{"compound": "orthorhombic PdV", "space_group": "Pnma", "method": "HSE06", "remark": "doubtful: it includes the strain energy of another functional's geometry", "heat of formation [eV atom⁻¹]": -0.16}
{"compound": "orthorhombic Zn6Rh3TaHf2", "space_group": "Cmm2", "method": "PET-MAD-S 1.6 (machine-learned potential)", "heat of formation [eV atom⁻¹]": -0.35}
{"compound": "cubic palladium diselenide (PdSe2)", "space_group": "Pa-3", "method": "AM05", "remark": "doubtful: it includes the strain energy of another functional's geometry", "heat of formation [eV atom⁻¹]": -0.27}
{"compound": "tetragonal Al5ZnCo4", "space_group": "P4/mmm", "method": "PBEsol", "heat of formation [eV atom⁻¹]": -0.48}
{"compound": "orthorhombic Y8O3N3", "space_group": "C222", "method": "optB88-vdW", "remark": "doubtful: it includes the strain energy of another functional's geometry", "heat of formation [eV atom⁻¹]": -2.35}
{"compound": "orthorhombic Sn8AuAg", "space_group": "C222", "method": "PBEsol", "heat of formation [eV atom⁻¹]": -0.08}
{"compound": "Cd2HgZn5S8", "space_group": "Cm", "method": "r2SCAN-L", "remark": "doubtful: it includes the strain energy of another functional's geometry", "heat of formation [eV atom⁻¹]": -0.78}
{"compound": "tetragonal ordered Sr0.5Ca0.5Mg4Ge3", "space_group": "I4/mmm", "method": "r2SCAN", "heat of formation [eV atom⁻¹]": -0.44}
{"compound": "Y7ScO12", "space_group": "Pm", "method": "LDA", "remark": "doubtful: it includes the strain energy of another functional's geometry", "heat of formation [eV atom⁻¹]": -3.82}
{"compound": "tetragonal ordered Mg0.5Cd0.25Hg0.25Te", "space_group": "I-4", "method": "PBEsol+D3", "remark": "doubtful: it includes the strain energy of another functional's geometry", "heat of formation [eV atom⁻¹]": -0.49}
{"compound": "monoclinic Pb5Sn7Au2Ni6", "space_group": "Pm", "method": "HSE06", "remark": "doubtful: it includes the strain energy of another functional's geometry", "heat of formation [eV atom⁻¹]": -0.09}
{"compound": "Ca2NiCuSn4", "space_group": "Amm2", "method": "OFR2", "remark": "doubtful: it includes the strain energy of another functional's geometry", "heat of formation [eV atom⁻¹]": -0.43}
{"compound": "MgCd3O4", "space_group": "Cmmm", "method": "SevenNet-0 (machine-learned potential)", "heat of formation [eV atom⁻¹]": -1.42}
{"compound": "CsHgBrICl", "space_group": "P21/m", "method": "PBEsol", "heat of formation [eV atom⁻¹]": -1.13}
{"compound": "LaNi4Ga6", "space_group": "P-6m2", "method": "OFR2", "heat of formation [eV atom⁻¹]": -0.49}
{"compound": "Ti4CO5", "space_group": "C2/m", "method": "OFR2", "remark": "doubtful: it includes the strain energy of another functional's geometry", "heat of formation [eV atom⁻¹]": -2.67}
{"compound": "cubic Co4IrTi", "space_group": "F-43m", "method": "MACE-MPA-0 (machine-learned potential)", "heat of formation [eV atom⁻¹]": -0.23}
{"compound": "monoclinic lithium monophosphide (LiP)", "space_group": "P2_1/c", "method": "PET-MAD-S 1.6 (machine-learned potential)", "heat of formation [eV atom⁻¹]": -0.62}
{"compound": "monoclinic BaLi2SiSTe2Se", "space_group": "Cm", "method": "PBEsol", "heat of formation [eV atom⁻¹]": -1.08}
{"compound": "monoclinic Ga5MgPt4", "space_group": "Cm", "method": "HSE06", "heat of formation [eV atom⁻¹]": -0.80}
{"compound": "NiAu2Sn4", "space_group": "C2/m", "method": "HSE06", "remark": "doubtful: it includes the strain energy of another functional's geometry", "heat of formation [eV atom⁻¹]": -0.16}
{"compound": "cubic TiInAg3Se4", "space_group": "P-43m", "method": "MACE-MPA-0 (machine-learned potential)", "heat of formation [eV atom⁻¹]": -0.45}
{"compound": "monoclinic ordered Mo0.75W0.25SeS", "space_group": "Cm", "method": "rVV10", "heat of formation [eV atom⁻¹]": -0.76}
{"compound": "Zn3SiGe2P6", "space_group": "C2", "method": "PBEsol", "heat of formation [eV atom⁻¹]": -0.22}